Computed values

Cu2Co2PAs (P4mm); LDA; DOS within ~0.2 eV of E_F: 0.631 states/eV per atom